First-principles data

interstitial H atom beneath the Ru(0001) surface, 1.7 H atoms/nm², lowest-energy site 2.15–4.3 Å below the surface by r2SCAN+rVV10 on rescaled rev-vdW-DF2 geometries -> energy change per hydrogen atom absorbed from H<sub>2</sub> gas (negative if energy is released) 0.34 eV
amorphous In-Ga-Zn oxide (In:Ga:Zn = 3:1:2), O atom (of a hydroxyl; neighbours Ga at 1.83 Å (which has 4 O), In at 2.19 Å (6 O); H at 0.973 Å; 0.97 Å from the defect) at interstitial H (charge -1; as a hydroxyl; nearest metals Ga at 2.3 Å, In at 2.6 Å, In at 2.8 Å, In at 2.8 Å and Ga at 3.0 Å) by r2SCAN ΔSCF (remark: a learned potential made the glass; it may ionize in a larger cell; metals trap two of the electrons, and in HSE06 such forms are almost never as stable as charge +1; without the cell's charged background, about 0.2 eV higher per unit of positive charge) -> O 1s XPS binding energy shift vs. the mean over O atoms in the defect-free film 1.52 eV
monoclinic gallium sesquioxide, pair made of an O monovacancy and a substitutional In impurity at the Ga site, charge +1, spin 1/2, on the Ga site with 4 O at a mean 1.84 Å and the O site with 3 Ga at a mean 1.91 Å, about Cs symmetry, nucleus: Ga with 4 O at 1.82 to 1.92 Å, 5.6 Å from the atom with the most spin by HSE06 (remark: this charge is never the stable one; the isotropic part lacks core polarization) -> isotropic hyperfine parameter a(⁶⁹Ga) 27.2 MHz, ⁶⁹Ga anisotropic hyperfine parameter b (A∥ = a + 2b) 0.90 MHz
ZrO<sub>2</sub> in the polar orthorhombic Pca2_1 structure with Mg replacing 3.12% of the cations and O vacancies on 1.56% (compensating) and 3.12% (uncompensated) of the O sites, zero stress, one Zr<sub>31</sub>MgO<sub>61</sub> SQS supercell, coherent switching, oxygen moving across the cation planes, Pbcm pathway by LDA (remark: not checked against measurements) -> barrier height for polarization switching 113.3 meV per formula unit, energy of the switched state referenced to the as-built state, dopants staying on the same sites 15.7 meV per formula unit, P<sub>s</sub> along c (ΔP/2) 65.9 μC/cm2
InMe3 adsorbed on fluorinated α-Al2O3(0001), with 5.1 terminal F and 5.1 bridging F per nm², molecular adsorption, coverage 0.73 nm⁻² by r2SCAN+rVV10 (remark: not checked against measurements; partly dissociated, with a bond stretched by over 18%; at best metastable, as a reacted form is lower in r2SCAN+rVV10; a bond of the surface opens) -> adsorption energy (negative if bound) -1.48 eV
4H-carborundum (P6<sub>3</sub>mc), pair made of a substitutional Ti impurity at the Si site and a substitutional Mg impurity at the Si site, 4H polytype, charge -2, on the Si site with 4 C at 1.88 to 1.89 Å, atom: C with 2 Si at 1.80 to 1.81 Å, 1 Ti at 1.91 Å and 1 Mg at 2.09 Å, 1.9 Å from the defect by r²SCAN -> ground-state q<sub>Bader</sub>(C) -2.40 e, change in C Bader charge relative to the perfect crystal 0.33 e
LiF(100) facet, ligand transfer F* + SiCl3(CH3) → Cl* + SiFCl2(CH3), which hands Cl to a top Li atom (originally bonded to 5 F), 1.18 nm² surface cell by r2SCAN+rVV10 (remark: not checked against measurements) -> adsorption energy E<sub>ads</sub> prior to reaction, with negative values for exothermic adsorption -0.40 eV, reaction energy from the separated reactants to the adsorbed products, before desorption 0.52 eV, reaction energy with the surface in its lowest-energy configuration found, separated reactants to separated products -0.23 eV
bare AlN(10-10) surface, O atom (bonded to C, and to Al of the surface; O-C 1.21 Å, O-surface Al 1.87 Å; one of 2 alike) of intact adsorbed W(CO)6, surface concentration Γ = 1.08 nm⁻² by HSE06 ΔSCF on r2SCAN+rVV10 geometries (remark: its lab check passed, but had no case like this; at best metastable, as a reacted form is lower; a bond of the surface opens) -> O 1s core ionization energy (relative to the vacuum level of the surface with no adsorbate, calibrated using one experimental peak) 537.97 eV
a-LaAlO<sub>3</sub>, reaction Al-O + H2S → Al-SH + H-O of one molecule with one Al-O bond, one reaction site chosen for a low transition state: 1.73 Å bond, attacked Al 4-fold coordinated by O, leaving O linked to 2 Al and 1 La, making angles of 114° and 138° with the bond by transition-state theory on r2SCAN+rVV10 (remark: not checked against measurements; a learned potential made the glass; other bonds change too; the attacked bond doesn't fully break; no tunnelling or back reaction) -> log10 of the pre-exponential factor in s⁻¹ at 25 °C, including the zero-point contribution 13.1, log10 of the pre-exponential factor in s⁻¹ at 400 °C, including the zero-point contribution 13.0, log10 of the pre-exponential factor in s⁻¹ at 900 °C, including the zero-point contribution 13.0
WSSe bilayer (SeWS/SWSe from the bottom) with AbA AbA registry, in-plane lattice strained -4% along both axes, site letters run upward, cations lowercase and anions uppercase by optB86b-vdW (remark: not checked against measurements; sensitive to the choice of valence shells) -> energy difference ΔE with respect to the AbA BcB stacking order 62.08 meV per unit cell, d<sub>int</sub> (distance between the layers' facing atomic planes) 3.639 angstrom
gas-phase silylation reaction TaI<sub>5</sub> + SiHCl<sub>3</sub> → Ta(SiCl<sub>3</sub>)I<sub>4</sub> + HI by r2SCAN-D4//ωB97X-D3(BJ) (remark: not checked against measurements; an atom bridges the metal and another atom in the product) -> ΔH of reaction at 298 K 106.8 kJ/mol
the reaction Si3H8* → SiH3SiH2* + SiH3* on Ni/Si-terminated NiSi(111) precovered with 1.9 (EtCp) per nm², 1.54 nm² cell by rev-vdW-DF2 (remark: not checked against measurements) -> ΔE<sub>rxn</sub> (species adsorbed separately) -1.42 eV
amorphous gallium-zinc oxide (5:1 Ga:Zn), O atom (bonded to 3 Ga; 2.77 Å from the defect) at an O vacancy holding one H (charge -1; as H on metal; the missing O was bonded to 3 Ga and 1 Zn; nearest metals Ga at 1.6 Å, Ga at 1.7 Å, Ga at 2.3 Å, Zn at 2.6 Å and Ga at 3.4 Å) by HSE06 on r2SCAN geometries (remark: such values missed their lab check; a learned potential made the glass; metals trap two of the electrons) -> C_Q(¹⁷O) 6.26 MHz
orthorhombic Hf0.5Zr0.5O2 between TiN(111) electrodes, Ti atom (bonded to 1 O at 2.01 Å and 6 N at 2.17 to 2.24 Å; bonded to the added O; 2.5 Å into the electrode from the electrode's outer plane that the polarization points away from) at interstitial O (2.6 Å into the electrode from the electrode's outer plane that the polarization points towards) in a stack by PBEsol ΔSCF on r2SCAN geometries (remark: atoms' shifts narrowly missed their lab check; one small model of the interface; a lower structure may be missing; the stack's own moments are left out) -> defect-induced shift in the Ti 2p binding energy of the same atom 0.33 eV, initial-state Ti 2p binding energy shift relative to the same atom in the defect-free structure 0.36 eV, final-state component of the Ti 2p CLS vs. the same atom in the defect-free cell -0.03 eV
organosilicate glass (SiCOH) with 25% of its bridges as Si-CH<sub>2</sub>-Si (Si<sub>32</sub>C<sub>16</sub>O<sub>48</sub>H<sub>32</sub> model), reaction Si-O + CH3OH → Si-OCH3 + H-O of one molecule with one Si-O bond, arithmetic mean across 3 typical bonds by r2SCAN on r2SCAN+rVV10 geometries (remark: the same calculation in r2SCAN+rVV10 missed its lab check on reaction energies; the glass is a bond-switching model) -> product-state energy with the free molecule plus empty glass as the zero of energy (negative = more stable) 1.45 eV
adsorbate-free Co(0001), C atom (bonded to H and 2 C, and to 2 Co of the surface; one of 2 alike) of intact adsorbed RuCp2, surface concentration Γ = 1.19 nm⁻² by r2SCAN ΔSCF on r2SCAN+rVV10 geometries (remark: its lab check passed, but had no case like this; partly dissociated, with a bond stretched by over 18%; at best metastable, as a reacted form is lower) -> E<sub>B</sub>(C 1s) (E<sub>F</sub> = 0, calibrated to one experimental line) 284.26 eV
amorphous multicomponent oxide with In, Ga and Zn cations in a mole ratio of 1:4:1, Ga atom (bonded to 4 O; 3.91 Å from the defect) at interstitial H (charge +1; as a hydroxyl; nearest metals Ga at 2.5 Å, Ga at 2.6 Å, Ga at 2.6 Å, Ga at 3.1 Å and Ga at 3.2 Å) by r²SCAN (remark: not checked against measurements; a learned potential made the glass; without the cell's charged background, about 0.2 eV higher per unit of positive charge; with the core hole its sign may differ) -> initial-state contribution to the Ga 1s binding energy shift from the average over Ga atoms in the defect-free film 0.61 eV, initial-state Ga 1s core-level shift (CLS) from the same atom's binding energy in the pristine structure 0.07 eV
4-atom Mn cluster on α-cristobalite SiO<sub>2</sub>(101) at 4.9 F nm⁻², unreacted adsorbed state by r2SCAN+rVV10 (remark: this method missed its lab check; rests on an intact structure that is metastable against reacting with the surface; the flat form isn't level) -> relative energy of the upright or heaped isomer with respect to the flat-lying isomer 0.15 eV
the transition state of the gas-phase insertion MoCp2Cl2 + SiH2 → Mo(SiH2Cl)Cp2Cl, singlet path by ωB97X-D3(BJ) (remark: spin-contaminated) -> breaking molybdenum–chlorine bond distance 2.83 angstrom, Mayer bond index of the breaking Mo···Cl bond 0.41, bond-forming Mo···Si distance 3.26 angstrom, Mayer bond index for the forming Mo-Si bond 0.38, bond-forming Si···Cl distance 2.21 angstrom, Mayer bond index for the forming Si-Cl bond 0.79
amorphous InGaZnO<sub>4</sub> quenched at 3 K/ps, Zn atom (bonded to 4 O at 1.91 to 2.07 Å), sample 6, generated by quenching, no defect introduced by r2SCAN with semicore states (remark: such values missed their lab check; a learned potential made the glass) -> ⁶⁷Zn quadrupolar coupling constant C_Q -25.3 MHz
amorphous indium gallium magnesium oxide (In:Ga:Mg = 1:1:1 in atomic ratio) with interstitial hydrogen, charge state -1, H bonded to In (1.74 Å) and Mg (2.02 Å), closest O 2.45 Å away from H by r²SCAN (remark: a learned potential made the glass; this method's wavenumbers just missed their lab check) -> highest harmonic wavenumber of H 1863 cm-1, Bader charge of the hydrogen atom -0.48 e
F segregant at the N-terminated Ir(111)/WC-type TaN(0001) coincidence interface, one solute per 1.02 nm² of interface, lattice-matched at 16:13 surface cells with a 13.9° twist, mismatch strain of 2.7% and 2.7% taken up by TaN by r²SCAN (remark: not checked against measurements; an idealized interface, with no sites tried inside the TaN; the fracture surfaces are metastable; the host has moments that may be an artifact) -> free-surface segregation energy of a solute from a substitutional site in bulk Ir to the Ir fracture surface (negative if bound) -4.42 eV
reaction Ni(s) + H2O2(g) → NiO(s) + H2O(g) by optB88-vdW//rev-vdW-DF2 (remark: not checked against measurements) -> electronic energy change of the reaction, ΔE -2.71 eV, reaction free energy ΔG(T = 200 °C, p<sub>i</sub> = 1 bar for each gas) -2.64 eV, reaction free energy ΔG(T = 300 °C, p<sub>i</sub> = 1 bar for each gas) -2.62 eV, reaction free energy ΔG(T = 400 °C, p<sub>i</sub> = 1 bar for each gas) -2.61 eV
amorphous Ti36W24N40, melt-quenched by PBEsol (remark: its elements have begun to separate, so it may depend on the cell's size; a learned potential made the glass) -> DOS at E<sub>F</sub> 0.48 states/(eV atom)
amorphous indium-zinc oxide (2:1 In:Zn), In atom (neighbours O at 2.07, 2.13, 2.17, 2.29 and 2.31 Å; H at 1.87 Å; nearest metal Zn at 3.22 Å; 1.87 Å from the defect) at an O vacancy holding two H (charge 0; as two H on metals; the missing O was bonded to 4 In; nearest metals In at 1.9 Å, In at 2.1 Å, In at 2.4 Å, In at 2.6 Å and In at 3.4 Å) by r²SCAN (remark: such values missed their lab check, which had only other elements; a learned potential made the glass) -> ¹¹⁵In NQCC (C_Q) -197 MHz, asymmetry η<sub>Q</sub> of the quadrupole coupling tensor 0.80
a free-standing (011) film of 8 cation layers cut from polar orthorhombic (Pca21) ZrO2, polar axis c, at -3% biaxial strain, with 1 × (OH⁻ added on the positive face and H⁺ added on the negative face) per 36 Å² cell by PBEsol on r2SCAN+rVV10 geometries (remark: not checked against measurements; the bare film is only metastable; it may have no barrier to the lower form; only metastable) -> adsorption energy ΔE<sub>ads</sub> of H<sub>2</sub>O on the bare slab, normalized per pair of surface charges added (negative if stabilizing) -4.089 eV
formation of 2 NH<sub>2</sub>* from N<sub>2</sub>H<sub>4</sub>* on Mo(110) with acac preadsorbed at an areal density of 2.3 nm⁻², 1.75 nm² cell, acac: acetylacetonate by rev-vdW-DF2 (remark: this method missed its lab check on clean surfaces' barriers; the layer has a lower arrangement that the search missed; the clean surface's cell may differ in width) -> ΔE<sub>TS</sub> relative to the clean surface (gas-phase reference for both) 0.12 eV
amorphous In-Ga oxide (In:Ga = 2:1), O atom (bonded to 2 In and 2 Ga at 1.87 to 2.42 Å), defect-free, quenched sample 5 by LAK on r2SCAN geometries (remark: such values missed their lab check; a learned potential made the glass) -> C_Q(¹⁷O) 2.32 MHz
GaF3(01-12) at its fivefold site, reaction Ga* + 3 F* + NH3(g) → Ga vacancy + GaF2(NH2)(g) + HF(g) at a top Ga atom (originally bonded to 5 F), 2.01 nm² cell by r2SCAN+rVV10 (remark: this method missed its lab check on which materials etch) -> overall reaction energy per atom removed 5.02 eV
bare Pd(111), surface Pd atom (bonded to 9 Pd, and to Ti of the adsorbate; level with the adsorbate-free surface's top heavy atom; one of 3 alike) beside the adsorbed product of the step TiCl4 → TiCl3* + Cl*, coverage 0.95 per nm² by RPBE ΔSCF on r2SCAN+rVV10 geometries (remark: its lab check passed, but had no case like this; the product may have lower forms) -> E<sub>B</sub>(Pd 3d5/2) (E<sub>F</sub> = 0, calibrated to one experimental line) 335.39 eV, binding energy offset of the palladium 3d5/2 photoemission peak from the substrate's own peak 0.30 eV
alpha-germanium(II) selenide (Pnma), substitutional Ni impurity at the Ge site, μ<sub>i</sub> = μ<sub>i</sub>(pure element) for every species by HSE06 (remark: a hybrid suits this metal reservoir poorly; not checked against measurements) -> formation energy (E<sub>F</sub> = E<sub>g</sub>/2) -0.10 eV
bare MgO(100) surface, ordered monolayer of the carboxylic acid C7H6O2 (R-COOH → RCOO* + H*, R = phenyl, H* on a surface anion), 2-molecule cell, 3.25 molecules/nm² by rev-vdW-DF2 (remark: this kind of calculation missed its lab check; such tilts were far too large) -> mean tilt angle θ of the tails relative to the surface normal 41 °